First-principles data

| Crystal | Symmetry | Method | Result |
|---|---|---|---|
| ReGa5 | Cmce | r2SCAN | average Re Bader charge -0.76 e; average Ga Bader charge 0.15 e |
| olivine-type Ca2SiSe4 | - | r²SCAN+rVV10 | average Ca Bader charge 1.52 e; average Si Bader charge 2.27 e; average Se Bader charge -1.32 e |
| LiCaMoO4Cl | P21/m | r2SCAN | average Li Bader charge 0.92 e; average Ca Bader charge 1.63 e; average Mo Bader charge 2.74 e; average O Bader charge -1.12 e; average Cl Bader charge -0.83 e |
| EuMgRh | P-62m | r2SCAN | average Eu Bader charge 1.15 e; average Mg Bader charge 1.36 e; average Rh Bader charge -2.51 e |
| BaPbF6 | R-3m | r2SCAN | average Ba Bader charge 1.79 e; average Pb Bader charge 2.49 e; average F Bader charge -0.71 e |
| La8CuAu2 | C2/m | r2SCAN | average La Bader charge 0.73 e; average Cu Bader charge -1.67 e; average Au Bader charge -2.08 e |
| La2Pt4AlSi3 | P-4m2 | r2SCAN | average La Bader charge 1.63 e; average Pt Bader charge -1.77 e; average Al Bader charge 1.88 e; average Si Bader charge 0.65 e |
| Ce2CmO6 | P-3m1 | r2SCAN | average Ce Bader charge 2.40 e; average Bader charge of Cm 2.35 e; average O Bader charge -1.19 e |
| SrAu2Se2 | I41/amd | r²SCAN+rVV10 | average Sr Bader charge 1.54 e; average Au Bader charge -0.05 e; average Se Bader charge -0.72 e |
| Y2ScAu3 | P4/mmm | r2SCAN | average Y Bader charge 1.73 e; average Sc Bader charge 1.66 e; average Au Bader charge -1.71 e |
| Zr2CrZn | P4/mmm | r2SCAN | average Zr Bader charge 1.01 e; average Cr Bader charge -0.91 e; average Zn Bader charge -1.11 e |
| CuCrVS4 | Imma | r2SCAN | average Cu Bader charge 0.64 e; average Cr Bader charge 1.38 e; average V Bader charge 1.58 e; average S Bader charge -0.90 e |
| Mg4RuPtSi2 | P-6m2 | r2SCAN | average Mg Bader charge 1.54 e; average Ru Bader charge -2.94 e; average Pt Bader charge -3.05 e; average Si Bader charge -0.09 e |
| ReTc2Se4 | P1 | r2SCAN | average Re Bader charge 0.71 e; average Tc Bader charge 0.63 e; average Se Bader charge -0.49 e |
| Ta3MnRu2 | Cmmm | r2SCAN | average Ta Bader charge 1.01 e; average Mn Bader charge -0.50 e; average Ru Bader charge -1.27 e |
| Zr2Pd3Cu2 | C2/m | r2SCAN | average Zr Bader charge 1.64 e; average Pd Bader charge -0.75 e; average Cu Bader charge -0.51 e |
| Pd8Zn2Bi | C2/m | r2SCAN | average Pd Bader charge -0.22 e; average Zn Bader charge 0.54 e; average Bi Bader charge 0.65 e |
| PtGa2I4Cl4 | C2/m | r²SCAN+rVV10 | average Pt Bader charge 0.03 e; average Ga Bader charge 1.38 e; average I Bader charge -0.11 e; average Cl Bader charge -0.59 e |
| LiPmS2 | R-3m | r2SCAN | average Li Bader charge 0.91 e; average Pm Bader charge 1.94 e; average S Bader charge -1.43 e |
| Cs2Mg2Te3 | C2/m | r²SCAN+rVV10 | average Cs Bader charge 0.77 e; average Mg Bader charge 1.61 e; average Te Bader charge -1.59 e |
| Sr2Ta2O5N | P4/mmm | r2SCAN | average Sr Bader charge 1.61 e; average Ta Bader charge 2.73 e; average O Bader charge -1.39 e; average N Bader charge -1.73 e |
| NbPd2Cu2 | C2/m | r2SCAN | average Nb Bader charge 1.39 e; average Pd Bader charge -0.59 e; average Cu Bader charge -0.10 e |
| C15H16N4O | P-1 | r²SCAN+rVV10 | average C Bader charge 0.21 e; average H Bader charge 0.07 e; average O Bader charge -1.24 e; average N Bader charge -0.76 e |
| C12H22Br2MgN10O6 | P-1 | r²SCAN+rVV10 | average Mg Bader charge 1.78 e; average C Bader charge 0.36 e; average O Bader charge -1.30 e; average N Bader charge -0.64 e; average H Bader charge 0.44 e; average Br Bader charge -0.73 e |